| Crystal | Symmetry | Method | Net moment [μB/atom] |
|---|---|---|---|
| Ra2CrTaO6 | Fm-3m | r2SCAN+U | 0.00 |